First-principles data

Calculations on interstitial Se (Se_i) diffusion in ordered MgTe0.2Se0.8 in #119 (path: the easiest) with HSE06 on a learned potential's paths yield an activation barrier for hopping of 0.56 eV. Calculations on a K3Mo2Br9(10-11) slab in #176 (Br termination above K) with r²SCAN+U+rVV10 yield a surface energy of 0.2 J/m². With r2SCAN meta-GGA, we obtain for a random solid solution of Lu2Ru1.5Sn0.5O7 in #227 a mean absolute spin magnetic moment within Ru atomic spheres of 1.19 Bohr magnetons. With r²SCAN+U+rVV10, we obtain for the (010) surface of C4H20MnN4O18V6 in P-1 (ending in O over H and OH2) a surface energy of 0.4 J/m². With r2SCAN meta-GGA, we obtain for the (100) surface of Sc4HfAg3 in P4/mmm (ending in Ag (out of HfAg3) over 4 Sc) a work function of 3.5 eV. With r2SCAN meta-GGA, we obtain for a Nb4FeP(001) slab in #124 (FeP termination above 4 Nb and, on the other side, 4 Nb termination above FeP) an average surface formation energy of 2.30 J/m² and a mean direction-averaged surface stress (tensile positive) of 2.1 N/m. With r²SCAN+U, we obtain for a neutral Zn-site vacancy (v_Zn) in ZnV3O8 in #45 (zinc chemical potential at its upper limit) a change in total magnetic moment of -4 Bohr magnetons. With r²SCAN+rVV10 with HSE06 band edges, we obtain for interstitial H in In2Se2S in I41md (in the growth that favours it most) a defect formation energy at the valence band maximum (q = +1) of -0.13 eV and a defect formation energy at the valence band maximum (q = -1) of 3.39 eV. Calculations on an ordered Mg0.5Zn0.5Te(102) slab in #122 (Te termination above Mg2Zn2Te2, from the bulk band edges) with r²SCAN+rVV10 yield an E_vac − E_CBM of 3.3 eV. With r2SCAN meta-GGA, we obtain for the (10-11) surface of Sc3Rh4Zn in R-3m (ending in half a plane of Zn over Rh) an isotropic surface stress f (tensile positive) of 1.5 N/m. Calculations on a Bi2TiO5(001) slab in #62 (Bi termination above O and O, from the bulk band edges) with HSE06 hybrid DFT yield a VBM depth below vacuum of 5.4 eV. Calculations on a Sr2NiTeO6(100) slab in #225 (a half layer of Sr2O2 termination above NiTeO4, Sr2O2 and NiTeO4, from the bulk band edges) with r²SCAN+U yield an E_vac − E_CBM of 1.6 eV. With r²SCAN+rVV10, we obtain for a Ba2CaTe3(10-11) slab in #164 (a half layer of Ca termination above Te, from the bulk band edges) a VBM depth below vacuum of 4.4 eV. With r2SCAN meta-GGA, we obtain for a Mg2B2O5(01-1) slab in #2 (O termination above Mg) a surface energy of 0.9 J/m². With r2SCAN meta-GGA, we obtain for a dilute Hf solute in Mn2CoSn in Imm2 (remark: it replaces Co) an enthalpy of dissolution per solute atom at saturation of 0.34 eV, a solute misfit volume of 13.0 Å³ per solute atom and a magnetic moment m of the solute of 0.4 Bohr magnetons. With r2SCAN meta-GGA, we obtain for the (110) surface of Pt3In7 in Im-3m (ending in In over Pt) a work function of 4.0 eV. Calculations on an ε-Cu3Sb(010) slab in #59 (2 Cu termination above CuSb) with r2SCAN meta-GGA yield a work function of 4.8 eV. Calculations on the (10-11) surface of Ca3Cu2Zn2As4 in P-3m1 (ending in Ca (out of CaAs) over Cu, As (out of CaAs) and As) with r2SCAN meta-GGA yield a surface energy of 1.0 J/m². With r²SCAN+rVV10 with HSE06 band edges, we obtain for a Br atom occupying a Te lattice site (Br_Te) in CaTe2 in #205 (optimal growth conditions for forming the defect) a defect formation energy at the valence band maximum (q = +1) of 0.01 eV, a defect formation energy at the valence band maximum (q = 0) of 0.81 eV and a defect formation energy at the valence band maximum (q = -1) of 2.04 eV. Calculations on Si migration by the vacancy mechanism in GaP (zinc-blende, on Ga's site, paired with a vacancy of Ga, charge -2) with r2SCAN meta-GGA (remark: this method missed its lab check) yield an Em (3D) of 2.55 eV. With r2SCAN meta-GGA, we obtain for a random solid solution of Cu3V1.5P0.5O8 in #2 a V/N of 12 Å³/atom. Calculations on the (10-2) surface of Na3GaS3 in P21/c (ending in Na over Na) with r2SCAN meta-GGA yield a surface energy of 0.3 J/m². Calculations on the (10-11) surface of SrMg2P2 in P-3m1 (ending in Mg over P) with r2SCAN meta-GGA yield an isotropic surface stress f (tensile positive) of 0.6 N/m. With r²SCAN with HSE06 band edges, we obtain for interstitial F in YAlF6 in Fm-3m a FWHM at 300 K of the luminescence from electron capture by a centre of charge 0 of 1.03 eV. With HSE06 hybrid DFT, we obtain for a Ni atom occupying a Si lattice site (Ni_Si) in orthorhombic Ba2SiO4 a zero-phonon line for hole capture in charge state -2 of 3.59 eV, a structural relaxation energy after a defect of charge -2 captures a hole of 1.29 eV, an average phonon energy ⟨ħω⟩ for hole trapping at a defect of charge -2 of 58 meV, a lower limit on the Huang–Rhys factor for hole capture by a center of charge -2 of 22.4, a classical hole capture barrier (q = -2) of 1.03 eV and a luminescence band maximum for radiative capture of a hole by the defect with charge -2 of 2.30 eV. With r2SCAN meta-GGA, we obtain for a scheelite-type KReO4(110) slab (O termination above O) a surface energy of 0.3 J/m². Calculations on Ge on a lattice site adjacent to Sn on a lattice site (Ge_C–Sn_C) in diamond (C) with r2SCAN meta-GGA (remark: Ge_C–Sn_C(0) may not be converged) yield a relative energy of the most stable configuration found at 2.52 Å separation (q = 0, closest pair set to zero) of -3.62 eV, a relative energy of the most stable configuration found at 2.95 Å separation (q = 0, closest pair set to zero) of -3.97 eV and a relative energy of the most stable configuration found at 3.56 Å separation (q = 0, closest pair set to zero) of -3.55 eV. With r²SCAN+rVV10 with HSE06 band edges, we obtain for a Mg-site vacancy (V_Mg) in MgHg2Se3 in #44 (remark: further charges may be stable) a charge-state transition level (4+/2+) referenced to the VBM of 0.14 eV, a charge-state transition level (4+/2+) under the CBM of 0.83 eV, a charge-state transition level (2+/0) referenced to the VBM of 0.44 eV, a charge-state transition level (2+/0) under the CBM of 0.53 eV, a charge-state transition level (0/2−) referenced to the VBM of 0.49 eV and a charge-state transition level (0/2−) under the CBM of 0.48 eV. Calculations on a Cd3SiO5(101) slab in #129 (a half layer of Cd termination above 2 O) with r2SCAN meta-GGA yield a Δz of surface Cd (positive away from the slab center) of -0.59 Å. With DD-RSH-CAM, we obtain for interstitial N in rutile TiO2 in P42/mnm a charge-state transition level (−/3−) referenced to the VBM of 3.27 eV and a charge-state transition level (−/3−) under the CBM of 0.80 eV. With HSE06 hybrid DFT, we obtain for interstitial N (N_i) diffusion in β-Ga2O3 (q = +1, unpaired electrons: 2) (remark: If the spin changes on the way, to 0 unpaired electrons, the barrier in r2SCAN could be as low as 1.16 eV, or lower if opposite spins part; If the spin changes on the way, to 0 unpaired electrons, the barrier in HSE06 could be as low as 1.17 eV, or lower if opposite spins part; In r2SCAN, in the smaller cell, this record's own spin lies at only 1.11 eV at the highest saddle of the path with 0 unpaired electrons) a migration energy (Em) parallel to [0 1 0] of 2.11 eV. Calculations on a N atom occupying a Te lattice site (N_Te) in stannite Cu2CdSiTe4 in #121 with DD-RSH-CAM yield a charge-state transition level (0/−) referenced to the VBM of 0.04 eV and a charge-state transition level (0/−) under the CBM of 1.47 eV.